Ga3AlN2P2 (space group Cm) by PET-OMAD-S (machine-learned potential) => volume 15.5 Å3/atom
chalcopyrite ZnSnAs2 (space group I-42d, no. 122) by r2SCAN meta-GGA => calculated widest DOS gap near the Fermi level E_F 0.331 eV, calculated energy gap between occupied and unoccupied states 0.331 eV; vs experimental value: band gap = 0.7 eV
Sr8Sb5S (space group I-4, no. 82) by DFT (PBEsol) => density of states N(E) averaged over approximately E_F ± 0.4 eV 0.525 states/eV per atom
Sc5Ag4Al (space group P4/mmm) by r2SCAN+D3(BJ) => density of states N(E) averaged over approximately E_F ± 0.4 eV 0.782 states/eV per atom
In3Se (space group R-3m, no. 166), Se-site P, 1 in 7 by DFT (PBEsol) => density of states N(E) averaged over approximately E_F ± 0.4 eV 0.392 states/eV per atom
FeCr2S4 (space group C2/m, no. 12), (010) slab, 7.8 Å film by SCAN+rVV10 (remark: doubtful) => E_vac − E_F 5.20 eV
Mo3Ga3B (space group Imm2, no. 44) by DFT (PBEsol) => volume 13.6 Å3/atom
Y3ScIn4 (space group P4/mmm, no. 123), (110) slab, 5.1 Å film by AM05 (remark: doubtful: it includes the strain energy of another functional's geometry) => surface formation energy 1.11 J/m²